First-principles data

Task: estimate the r2SCAN meta-GGA result for the (10-11) surface of Zr2NiAl3 (R-3m).
Answer: adsorption energy of F by r2SCAN -2.164 eV

Task: estimate the r2SCAN meta-GGA result for the (001) surface of LiTi4N4 (I4/m) (slab: large).
Answer: adsorption energy of F by r2SCAN -2.409 eV

Q: What does r2SCAN meta-GGA give for the (310) surface of scandium zirconium silicide ScZr₂Si₂ (P4/mbm)?
A: The adsorption energy of F by r2SCAN is -3.198 eV.

Q: What does r2SCAN meta-GGA give for the (010) surface of Ti5TaC5 (C2/m)?
A: The adsorption energy of F by r2SCAN is -2.362 eV.

Q: What does r2SCAN meta-GGA give for Cu6Ge (R-3) (slab: large)?
A: The adsorption energy of F by r2SCAN is -0.282 eV.

Q: What does r2SCAN meta-GGA give for the (010) surface of iron aluminum silicide Fe₃Al₂Si₃ (P-1)?
A: The adsorption energy of F by r2SCAN is -1.196 eV.

Task: estimate the r2SCAN meta-GGA result for the (001) surface of α-moly disilicide (slab: large).
Answer: adsorption energy of F by r2SCAN -1.705 eV

Task: estimate the r2SCAN meta-GGA result for the (110) surface of Ti2CrPd (Fm-3m) (slab: large).
Answer: adsorption energy of F by r2SCAN -2.603 eV

Task: estimate the r2SCAN meta-GGA result for the lithium nickel phosphide Li₂Ni₁₂P₇ (P-6).
Answer: adsorption energy of F by r2SCAN -0.941 eV

Task: estimate the r2SCAN meta-GGA result for the (111) surface of tantalum cobalt aluminum carbide Ta₃CoAl₂C (Fd-3m).
Answer: adsorption energy of F by r2SCAN -2.246 eV

Task: estimate the r2SCAN meta-GGA result for the (100) surface of YPd8Cu4 (I4/mmm).
Answer: adsorption energy of F by r2SCAN -1.247 eV

Q: What does r2SCAN meta-GGA give for the (11-26) surface of zirconium oxide Zr₄O (R-3)?
A: The adsorption energy of F by r2SCAN is -3.278 eV.

Q: What does r2SCAN meta-GGA give for the (103) surface of hafnium titanium nitride Hf₂TiN (Immm)?
A: The adsorption energy of F by r2SCAN is -2.642 eV.

Q: What does r2SCAN meta-GGA give for the (010) surface of Fe2Al (C2/m) (slab: large)?
A: The adsorption energy of F by r2SCAN is -1.195 eV.

Task: estimate the r2SCAN meta-GGA result for the (130) surface of Zr₃SiN (Cmcm).
Answer: adsorption energy of F by r2SCAN -3.104 eV

Q: What does r2SCAN meta-GGA give for the (001) surface of hafnium titanium nitride HfTi₂N₃ (Immm) (slab: large)?
A: The adsorption energy of F by r2SCAN is -2.77 eV.

Q: What does r2SCAN meta-GGA give for the (110) surface of VFe4Co (P4/mmm)?
A: The adsorption energy of F by r2SCAN is -1.554 eV.

Task: estimate the r2SCAN meta-GGA result for the (100) surface of copper nickel oxide CuNi₂O₄ (Fd-3m).
Answer: adsorption energy of F by r2SCAN 0.225 eV

Task: estimate the r2SCAN meta-GGA result for the (111) surface of Ta-Be compound TaBe₂ (Fd-3m).
Answer: adsorption energy of F by r2SCAN -2.191 eV

Q: What does r2SCAN meta-GGA give for the (131) surface of Ti-Nb-Os compound TiNbOs (Cmcm)?
A: The adsorption energy of F by r2SCAN is -2.375 eV.

Q: What does r2SCAN meta-GGA give for the (001) surface of zirconium tantalum boride ZrTa₃B₄ (Pmm2)?
A: The adsorption energy of F by r2SCAN is -2.596 eV.

Q: What does r2SCAN meta-GGA give for the (01-15) surface of tantalum niobium carbide Ta₂NbC₂ (R-3m) (slab: large)?
A: The adsorption energy of F by r2SCAN is -2.019 eV.

Task: estimate the r2SCAN meta-GGA result for the (100) surface of Ho-Zr-Co compound HoZrCo₄ (F-43m).
Answer: adsorption energy of F by r2SCAN -2.612 eV

Task: estimate the r2SCAN meta-GGA result for the (102) surface of Mn-Co-Al compound MnCoAl₂ (P4/mmm).
Answer: adsorption energy of F by r2SCAN -1.567 eV